Simulation summary

rhombohedral Ca2BiIrO6 (R-3, rhombohedral); DFT (r2SCAN); mean atoms-in-molecules (AIM) basin volume for Ca 12.2 Å3; mean atoms-in-molecules (AIM) basin volume for Bi 17.6 Å3; mean atoms-in-molecules (AIM) basin volume for Ir 11.4 Å3; mean atoms-in-molecules (AIM) basin volume for O 13.6 Å3
orthorhombic RbBeAsO4 (Pna2_1, orthorhombic); DFT (r2SCAN); mean atoms-in-molecules (AIM) basin volume for Rb 25.8 Å3; mean atoms-in-molecules (AIM) basin volume for Be 1.4 Å3; mean atoms-in-molecules (AIM) basin volume for As 7.5 Å3; mean atoms-in-molecules (AIM) basin volume for O 16.1 Å3
rhombohedral PuH2Cl (R-3m, rhombohedral); r2SCAN+rVV10; mean atoms-in-molecules (AIM) basin volume for Pu 18.8 Å3; mean atoms-in-molecules (AIM) basin volume for H 7.0 Å3; mean atoms-in-molecules (AIM) basin volume for Cl 28.5 Å3
monoclinic Ba2Zn2Ga3 (C2/m, monoclinic); DFT (r2SCAN); mean atoms-in-molecules (AIM) basin volume for Ba 31.0 Å3; mean atoms-in-molecules (AIM) basin volume for Zn 24.4 Å3; mean atoms-in-molecules (AIM) basin volume for Ga 25.5 Å3
monoclinic Hf6P2S (C2/m, monoclinic); DFT (r2SCAN); mean atoms-in-molecules (AIM) basin volume for Hf 17.4 Å3; mean atoms-in-molecules (AIM) basin volume for P 21.5 Å3; mean atoms-in-molecules (AIM) basin volume for S 19.2 Å3
MgTi2In4 (I4/mmm); DFT (r2SCAN); mean atoms-in-molecules (AIM) basin volume for Mg 7.1 Å3; mean atoms-in-molecules (AIM) basin volume for Ti 13.4 Å3; mean atoms-in-molecules (AIM) basin volume for In 30.2 Å3
tetragonal LaScP (P4/nmm, tetragonal); DFT (r2SCAN); mean atoms-in-molecules (AIM) basin volume for La 26.9 Å3; mean atoms-in-molecules (AIM) basin volume for Sc 13.4 Å3; mean atoms-in-molecules (AIM) basin volume for P 30.7 Å3
monoclinic C17H16O3 (P2_1, monoclinic); r2SCAN+rVV10; mean atoms-in-molecules (AIM) basin volume for C 10.2 Å3; mean atoms-in-molecules (AIM) basin volume for H 6.2 Å3; mean atoms-in-molecules (AIM) basin volume for O 15.9 Å3
orthorhombic Y3InTe6 (Cmc2_1, orthorhombic); r2SCAN+rVV10; mean atoms-in-molecules (AIM) basin volume for Y 16.9 Å3; mean atoms-in-molecules (AIM) basin volume for In 24.2 Å3; mean atoms-in-molecules (AIM) basin volume for Te 42.4 Å3
cubic MgTiRh2 (Fm-3m, cubic); DFT (r2SCAN); mean atoms-in-molecules (AIM) basin volume for Mg 4.9 Å3; mean atoms-in-molecules (AIM) basin volume for Ti 9.5 Å3; mean atoms-in-molecules (AIM) basin volume for Rh 21.8 Å3
monoclinic Eu6Mg7H26 (C2/m, monoclinic); DFT (r2SCAN); mean atoms-in-molecules (AIM) basin volume for Eu 19.9 Å3; mean atoms-in-molecules (AIM) basin volume for Mg 5.6 Å3; mean atoms-in-molecules (AIM) basin volume for H 10.9 Å3
Ca2Pt3Al5 (Cmc21); DFT (r2SCAN); mean atoms-in-molecules (AIM) basin volume for Ca 12.6 Å3; mean atoms-in-molecules (AIM) basin volume for Pt 35.7 Å3; mean atoms-in-molecules (AIM) basin volume for Al 10.0 Å3
cubic Fr2NaYbI6 (Fm-3m, cubic); r2SCAN+rVV10; mean atoms-in-molecules (AIM) basin volume for Fr 47.9 Å3; mean atoms-in-molecules (AIM) basin volume for Na 9.3 Å3; mean atoms-in-molecules (AIM) basin volume for Yb 15.7 Å3; mean atoms-in-molecules (AIM) basin volume for I 53.2 Å3
monoclinic C12H6N4O2S2 (P2_1/c, monoclinic); r2SCAN+rVV10; mean atoms-in-molecules (AIM) basin volume for C 9.6 Å3; mean atoms-in-molecules (AIM) basin volume for H 5.8 Å3; mean atoms-in-molecules (AIM) basin volume for O 14.4 Å3; mean atoms-in-molecules (AIM) basin volume for N 15.4 Å3; mean atoms-in-molecules (AIM) basin volume for S 24.1 Å3
Ca5Pd2Sb (I4/mcm); DFT (r2SCAN); mean atoms-in-molecules (AIM) basin volume for Ca 16.8 Å3; mean atoms-in-molecules (AIM) basin volume for Pd 40.7 Å3; mean atoms-in-molecules (AIM) basin volume for Sb 57.6 Å3
monoclinic Ca4Pd2Ag5 (P2/m, monoclinic); DFT (r2SCAN); mean atoms-in-molecules (AIM) basin volume for Ca 14.3 Å3; mean atoms-in-molecules (AIM) basin volume for Pd 26.6 Å3; mean atoms-in-molecules (AIM) basin volume for Ag 28.1 Å3
monoclinic ordered MnTe0.5Se1.5 (Pm, monoclinic); r2SCAN+rVV10; mean atoms-in-molecules (AIM) basin volume for Mn 10.8 Å3; mean atoms-in-molecules (AIM) basin volume for Te 30.9 Å3; mean atoms-in-molecules (AIM) basin volume for Se 26.9 Å3
monoclinic CrAmO6 (C2, monoclinic); r2SCAN+rVV10; mean atoms-in-molecules (AIM) basin volume for Cr 7.2 Å3; mean atoms-in-molecules (AIM) basin volume for Am 14.5 Å3; mean atoms-in-molecules (AIM) basin volume for O 14.5 Å3
hexagonal InTaSe2 (P-6m2, hexagonal); DFT (r2SCAN); mean atoms-in-molecules (AIM) basin volume for In 28.1 Å3; mean atoms-in-molecules (AIM) basin volume for Ta 14.2 Å3; mean atoms-in-molecules (AIM) basin volume for Se 25.0 Å3
monoclinic Rh6CuZn (C2/m, monoclinic); DFT (r2SCAN); mean atoms-in-molecules (AIM) basin volume for Rh 14.5 Å3; mean atoms-in-molecules (AIM) basin volume for Cu 10.4 Å3; mean atoms-in-molecules (AIM) basin volume for Zn 10.2 Å3
hexagonal HfZrNi4Al2 (P-6m2, hexagonal); DFT (r2SCAN); mean atoms-in-molecules (AIM) basin volume for Hf 13.5 Å3; mean atoms-in-molecules (AIM) basin volume for Zr 13.6 Å3; mean atoms-in-molecules (AIM) basin volume for Ni 18.0 Å3; mean atoms-in-molecules (AIM) basin volume for Al 7.8 Å3
monoclinic CeBePuN3 (P2_1/m, monoclinic); DFT (r2SCAN); mean atoms-in-molecules (AIM) basin volume for Ce 17.5 Å3; mean atoms-in-molecules (AIM) basin volume for Be 1.6 Å3; mean atoms-in-molecules (AIM) basin volume for Pu 18.1 Å3; mean atoms-in-molecules (AIM) basin volume for N 15.0 Å3
tetragonal SrAu2ZnAl (I-4m2, tetragonal); DFT (r2SCAN); mean atoms-in-molecules (AIM) basin volume for Sr 19.0 Å3; mean atoms-in-molecules (AIM) basin volume for Au 31.2 Å3; mean atoms-in-molecules (AIM) basin volume for Zn 15.5 Å3; mean atoms-in-molecules (AIM) basin volume for Al 10.3 Å3
orthorhombic Hf3TaC4 (Cmmm, orthorhombic); DFT (r2SCAN); mean atoms-in-molecules (AIM) basin volume for Hf 10.9 Å3; mean atoms-in-molecules (AIM) basin volume for Ta 11.2 Å3; mean atoms-in-molecules (AIM) basin volume for C 13.2 Å3